When the reaction Hf(py)2* + 4 F* → Hf vacancy + HfF4(py)2(g) (py = pyridine) at a top Hf atom (originally bonded to 5 F and 1 O) on amorphous HfO2 with 6.7 F per nm² (1.19 nm² cell) is calculated with RPBE//r²SCAN+rVV10 (remark: not checked against measurements; a state may be metastable; one patch of a glass that a learned potential made; the surface is metastable, as it has a lower form), the ΔE_des of the etch product is 0.98 eV.
When the reaction Ni(NH2)* + Cl* → Ni vacancy + NiCl(NH2)(g) at a top Ni atom (originally bonded to 5 Cl) on NiCl2(10-14) (1.44 nm² cell) is calculated with r²SCAN+rVV10 (remark: not checked against measurements), the ΔE_des of the etch product is 3.65 eV.
We ran rev-vdW-DF2//r²SCAN+rVV10 on the reaction Al(HCOO)* + 2 F* → Al vacancy + AlF2(HCOO)(g) at a top Al atom (originally bonded to 5 F) on α-AlF3(01-12), 5c site (A = 1.92 nm² per surface cell) (remark: not checked against measurements) and found that its ΔE_des of the etch product is 5.47 eV.
When the reaction Hf(SCH3)* + 3 F* → Hf vacancy + HfF3(SCH3)(g) at a top Hf atom (originally bonded to 6 F) on HfF4(100) (A = 1.52 nm² per surface cell) is calculated with RPBE//r²SCAN+rVV10 (remark: not checked against measurements), the ΔE_des of the etch product is 0.92 eV.
When the reaction AlI2* + F* → Al vacancy + AlFI2(g) at a top Al atom (originally bonded to 4 F and 2 O) on AlOF (amorphous) (on a reconstructed surface, cell area 1.39 nm²) is calculated with r²SCAN+rVV10 (remark: not checked against measurements; a state may be metastable; one site of one small amorphous model), the ΔE_des of the etch product is 5.12 eV.
We ran rev-vdW-DF2//r²SCAN+rVV10 on the reaction Ga(acac)3* → Ga vacancy + Ga(acac)3(g) at a top Ga atom (originally bonded to 5 F) on GaF3(01-12) at its fivefold site (2.01 nm² cell) (remark: not checked against measurements; a state may be metastable) and found that its ΔE_des of the etch product is 2.54 eV.
When the reaction Y(NMe2)3* → Y vacancy + Y(NMe2)3(g) at a top Y atom (originally bonded to 8 F) on YF3(010) (A = 1.66 nm² per surface cell) is calculated with rev-vdW-DF2//r²SCAN+rVV10 (remark: not checked against measurements; a state may be metastable), the ΔE_des of the etch product is 3.61 eV.
We ran r²SCAN+rVV10 on the reaction Al(DME)* + 3 F* → Al vacancy + AlF3(DME)(g) (DME = 1,2-dimethoxyethane) at a top Al atom (originally bonded to 3 O and 3 F) on fluorinated α-Al2O3(0001) with 15.3 F/nm² (A = 1.37 nm² per surface cell) (remark: not checked against measurements; a state may be metastable) and found that its ΔE_des of the etch product is 2.92 eV.
We ran HSE06-D3(BJ)//r²SCAN+rVV10 on the reaction ZrCl3* + F* → Zr vacancy + ZrFCl3(g) at a top Zr atom (originally bonded to 6 F) on β-ZrF4(-111) (1.80 nm² cell) (remark: not checked against measurements; a state may be metastable) and found that its ΔE_des of the etch product is 1.94 eV.
We ran RPBE//r²SCAN+rVV10 on the reaction Mg(en)* + 2 Cl* → Mg vacancy + MgCl2(en)(g) (en = ethylenediamine) at a top Mg atom (originally bonded to 5 Cl) on MgCl2(10-14) (A = 1.56 nm² per surface cell) (remark: not checked against measurements) and found that its ΔE_des of the etch product is 1.21 eV.
When the reaction La(NMe3)* + 3 F* → La vacancy + LaF3(NMe3)(g) at a top La atom (originally bonded to 9 F) on LaF3(0001) (A = 1.33 nm² per surface cell) is calculated with RPBE//r²SCAN+rVV10 (remark: not checked against measurements), the ΔE_des of the etch product is 2.41 eV.
When the reaction Zn(C2H5)* + F* → Zn vacancy + ZnF(C2H5)(g) at a top Zn atom (originally bonded to 5 F) on ZnF2(110) (A = 1.65 nm² per surface cell) is calculated with ωB97M-V//r²SCAN+rVV10 (remark: not checked against measurements; a state may be metastable), the ΔE_des of the etch product is 2.42 eV.
We ran RPBE//r²SCAN+rVV10 on the reaction MgCl2(CO)* + 2 H* (on O) → Mg vacancy holding 2 H + MgCl2(CO)(g) at a top Mg atom (originally bonded to 5 O) on bare MgO(100) (1.41 nm² cell) (remark: not checked against measurements; a state may be metastable) and found that its ΔE_des of the etch product is 1.42 eV.
When the reaction Zn(NMe3)2* + 2 F* → Zn vacancy + ZnF2(NMe3)2(g) at a top Zn atom (originally bonded to 4 F and 1 O) on F-terminated wurtzite ZnO(10-10) with 11.9 F/nm² (A = 1.34 nm² per surface cell) is calculated with rev-vdW-DF2//r²SCAN+rVV10 (remark: not checked against measurements; a state may be metastable; the surface is metastable, as it has a lower form), the ΔE_des of the etch product is 2.42 eV.
We ran r²SCAN+rVV10 on the reaction CuBr2* → Cu vacancy + CuBr2(g) at a top Cu atom (originally bonded to 4 Cl) on CuCl2(001) (A = 1.67 nm² per surface cell) (remark: not checked against measurements; a lower magnetic state may exist) and found that its ΔE_des of the etch product is 3.41 eV.
When the reaction Sc(acac)3* → Sc vacancy + Sc(acac)3(g) at a top Sc atom (originally bonded to 6 F) on ScF3(100) at its sixfold site (1.62 nm² cell) is calculated with r²SCAN+rVV10 (remark: not checked against measurements; a state may be metastable; crowded by its periodic images; includes a rearrangement of the surface; the vacancy's form may be peculiar to r2SCAN+rVV10), the ΔE_des of the etch product is 3.02 eV.